## single gas-phase pair of neutral P and Xe atoms, energies in the center-of-mass system, collision at zero impact parameter, lowest state found
scalar-relativistic CCSD(T) results
remark: not checked against measurements
distance of closest approach (at 1000 eV): 0.578 Å

## an isolated pair of neutral Rb and I atoms, lowest electronic state found, head-on collision, by centre-of-mass energy
scalar-relativistic Hartree-Fock results
remark: not checked against measurements
distance of closest approach (at 1 eV): 2.375 Å
distance of closest approach (at 3 eV): 2.247 Å
distance of closest approach (at 10 eV): 1.987 Å
distance of closest approach (at 30 eV): 1.646 Å
distance of closest approach (at 100 eV): 1.271 Å
distance of closest approach (at 300 eV): 0.964 Å

## an isolated pair of neutral F and I atoms, lowest electronic state found, head-on collision, by centre-of-mass energy
scalar-relativistic Hartree-Fock results
remark: not checked against measurements
distance of closest approach (at 1 eV): 1.591 Å
distance of closest approach (at 3 eV): 1.505 Å
distance of closest approach (at 10 eV): 1.354 Å
distance of closest approach (at 30 eV): 1.175 Å
distance of closest approach (at 100 eV): 0.951 Å
distance of closest approach (at 300 eV): 0.720 Å

## pair of neutral Te atoms in vacuum, energies in the center-of-mass system, collision at zero impact parameter, lowest state found
scalar-relativistic Hartree-Fock results
remark: not checked against measurements
distance of closest approach (at 1 eV): 2.168 Å
distance of closest approach (at 3 eV): 2.056 Å
distance of closest approach (at 10 eV): 1.855 Å
distance of closest approach (at 30 eV): 1.604 Å
distance of closest approach (at 100 eV): 1.287 Å
distance of closest approach (at 300 eV): 1.018 Å

## single gas-phase pair of neutral Na and Ta atoms, energies in the center-of-mass system, collision at zero impact parameter, lowest state found
scalar-relativistic PBE0 results
remark: not checked against measurements
distance of closest approach (at 300 eV): 0.736 Å
distance of closest approach (at 1000 eV): 0.524 Å
distance of closest approach (at 3000 eV): 0.3602 Å

## single gas-phase pair of neutral Nb and Cs atoms, energies in the center-of-mass system, collision at zero impact parameter, lowest state found
scalar-relativistic Hartree-Fock results
remark: not checked against measurements
distance of closest approach (at 1 eV): 2.700 Å
distance of closest approach (at 3 eV): 2.286 Å
distance of closest approach (at 10 eV): 1.933 Å
distance of closest approach (at 30 eV): 1.616 Å
distance of closest approach (at 100 eV): 1.285 Å
distance of closest approach (at 300 eV): 0.990 Å

## single gas-phase pair of neutral He and Mo atoms, energies in the center-of-mass system, collision at zero impact parameter, lowest state found
scalar-relativistic LDA results
remark: not checked against measurements
distance of closest approach (at 1 eV): 1.732 Å
distance of closest approach (at 3 eV): 1.433 Å
distance of closest approach (at 10 eV): 1.138 Å
distance of closest approach (at 30 eV): 0.891 Å
distance of closest approach (at 100 eV): 0.635 Å
distance of closest approach (at 300 eV): 0.4422 Å

## an isolated pair of neutral Zn and Kr atoms, lowest electronic state found, head-on collision, by centre-of-mass energy
scalar-relativistic LDA results
remark: not checked against measurements
distance of closest approach (at 1000 eV): 0.595 Å
distance of closest approach (at 3000 eV): 0.4134 Å

## single gas-phase pair of neutral Re and Bi atoms, energies in the center-of-mass system, collision at zero impact parameter, lowest state found
scalar-relativistic LDA results
remark: not checked against measurements
distance of closest approach (at 300 eV): 1.042 Å
distance of closest approach (at 1000 eV): 0.791 Å
distance of closest approach (at 3000 eV): 0.596 Å

## single gas-phase pair of neutral Xe and La atoms, energies in the center-of-mass system, collision at zero impact parameter, lowest state found
scalar-relativistic LDA results
remark: not checked against measurements
distance of closest approach (at 1000 eV): 0.749 Å
distance of closest approach (at 3000 eV): 0.537 Å

## an isolated pair of neutral Zn and La atoms, lowest electronic state found, head-on collision, by centre-of-mass energy
scalar-relativistic r2SCAN results
remark: not checked against measurements; r2SCAN's free La atom has a configuration that isn't the lowest in CCSD(T)
distance of closest approach (at 1 eV): 2.219 Å
distance of closest approach (at 3 eV): 2.013 Å
distance of closest approach (at 10 eV): 1.711 Å
distance of closest approach (at 30 eV): 1.424 Å
distance of closest approach (at 100 eV): 1.121 Å

## single gas-phase pair of neutral C and Al atoms, energies in the center-of-mass system, collision at zero impact parameter, lowest state found
scalar-relativistic CCSD(T) results
remark: not checked against measurements
distance of closest approach (at 1000 eV): 0.2806 Å
distance of closest approach (at 3000 eV): 0.1538 Å